Calculated properties

- K3Sc3Se2STe3 (Cm), +1.6% uniaxial strain along [100]: r2SCAN+SOC E_strained − E_unstrained 1.419 meV/atom, axial stress under uniaxial loading (tensile positive) 0.992 GPa
- fluorite cadmium(II) fluoride (Fm-3m), -2.25% uniaxial strain along [111], other dimensions held: PBEsol+D3 E_strained − E_unstrained 3.764 meV/atom, axial stress under uniaxial loading (tensile positive) -4.176 GPa
- Zn6S5Te (Cm), +2% uniaxial strain along [010]: Stillinger-Weber (force field) E_strained − E_unstrained 3.218 meV/atom, axial stress under uniaxial loading (tensile positive) 2.406 GPa
- orthorhombic antimony triselenide, -1% biaxial strain in the (010) plane: HSE06+D3 (remark: doubtful) E_strained − E_unstrained 0.759 meV/atom
- tin(IV) sulfide (R-3m), +0.8% biaxial strain in the (0001) plane: rVV10 E_strained − E_unstrained 1.222 meV/atom, mean in-plane normal stress in the tension-positive convention 1.023 GPa
- Cd4SnSe5 (I4/mmm), +2% uniaxial strain along [110], other dimensions held: PET-MAD-S 1.6 (machine-learned potential) E_strained − E_unstrained 2.822 meV/atom, axial stress under uniaxial loading (tensile positive) 1.868 GPa
- InAl2B2N5 (Imm2), -3% uniaxial strain along [001]: r²SCAN E_strained − E_unstrained 8.964 meV/atom, axial stress under uniaxial loading (tensile positive) -10.06 GPa
- SnGe3S4 (Pm), -2.4% biaxial strain in the (001) plane: r2SCAN+rVV10 E_strained − E_unstrained 8.278 meV/atom, mean in-plane normal stress in the tension-positive convention -2.645 GPa
- Y2AlInO6 (Cm), -3% biaxial strain in the (100) plane: PBEsol E_strained − E_unstrained 20.33 meV/atom, mean in-plane normal stress in the tension-positive convention -8.780 GPa
- half-Heusler ZrPdSn, +2% biaxial strain in the (111) plane, other dimensions held: r²SCAN E_strained − E_unstrained 15.43 meV/atom, mean in-plane normal stress in the tension-positive convention 5.510 GPa
- TiIr7 (Fm-3m), -1% biaxial strain in the (001) plane: GFN1-xTB (tight binding) E_strained − E_unstrained 3.383 meV/atom, mean in-plane normal stress in the tension-positive convention -3.803 GPa
- MgTl2SiTe4 (I-42m), +3% uniaxial strain along [100], other dimensions held: r²SCAN E_strained − E_unstrained 2.881 meV/atom, axial stress under uniaxial loading (tensile positive) 0.905 GPa
- wurtzite ZnTe (P63mc), +2.4% shear strain between [11-20] and [0001]: WC E_strained − E_unstrained 0.980 meV/atom, σ_shear 0.461 GPa
- rhombohedral indium monoselenide, -2.4% uniaxial strain along [11-20], other dimensions held: r2SCAN+D3(BJ) E_strained − E_unstrained 4.034 meV/atom, axial stress under uniaxial loading (tensile positive) -1.828 GPa
- LaAg2Al2 (I4/mmm), +0.75% biaxial strain in the (110) plane: PET-MAD-S 1.6 (machine-learned potential) (remark: doubtful: it relaxed to a cell whose proportions differ from the given one's by over 8%) E_strained − E_unstrained 0.712 meV/atom, mean in-plane normal stress in the tension-positive convention 0.768 GPa
- Mg3ZnO4 (Pmmm), -3% uniaxial strain along [010]: r²SCAN E_strained − E_unstrained 7.403 meV/atom, axial stress under uniaxial loading (tensile positive) -8.641 GPa
- nine-layer rhombohedral barium ruthenate, -3.6% uniaxial strain along [11-20], other dimensions held: r2SCAN+SOC E_strained − E_unstrained 11.67 meV/atom, axial stress under uniaxial loading (tensile positive) -7.862 GPa
- CdZn3Se4 (R3m), +2.4% biaxial strain in the (11-20) plane: r²SCAN E_strained − E_unstrained 9.524 meV/atom, mean in-plane normal stress in the tension-positive convention 2.590 GPa
- MgBeCd4Se2Te4 (C2), +1% uniaxial strain along [010]: PBEsol E_strained − E_unstrained 0.245 meV/atom, axial stress under uniaxial loading (tensile positive) 0.269 GPa
- V2In (I4/mmm), +3% uniaxial strain along [001]: PET-OMat-S (machine-learned potential) E_strained − E_unstrained 7.343 meV/atom, axial stress under uniaxial loading (tensile positive) 4.830 GPa
- SrAl2C2 (P-3m1), +1% biaxial strain in the (0001) plane, other dimensions held: LAK E_strained − E_unstrained 2.649 meV/atom, mean in-plane normal stress in the tension-positive convention 3.046 GPa
- L10 manganese aluminum, -1.6% biaxial strain in the (110) plane: HSE03 (remark: doubtful) E_strained − E_unstrained 5.017 meV/atom, mean in-plane normal stress in the tension-positive convention -3.299 GPa
- silver tetrachloroaurate (C2/c), -1% biaxial strain in the (001) plane: r2SCAN+D3(BJ) E_strained − E_unstrained 0.284 meV/atom, mean in-plane normal stress in the tension-positive convention -0.189 GPa
- tetragonal PbTiO3 (P4mm), +1.5% uniaxial strain along [110], other dimensions held: r²SCAN E_strained − E_unstrained 2.169 meV/atom, axial stress under uniaxial loading (tensile positive) 3.958 GPa